Simulation summary

Calculations on SZO (space group #62) (ion: O, by: vacancy, directions: 1) with a learned potential (on structures that it relaxed and DFT didn't) yield a ML-potential V_O hopping barrier E_mig for the easiest percolating pathway of 0.72 eV.

Calculations on BaSrO2 (space group #166) (ion: O, by: vacancy, directions: 1) with a learned potential (on structures that it relaxed and DFT didn't) yield a ML-potential V_O hopping barrier E_mig for the easiest percolating pathway of 1.20 eV.

With a learned potential (on structures that it relaxed and DFT didn't), we obtain for Y3ScO6 (space group #148) (ion: O, by: vacancy, directions: 1) a ML-potential V_O hopping barrier E_mig for the easiest percolating pathway of 0.92 eV.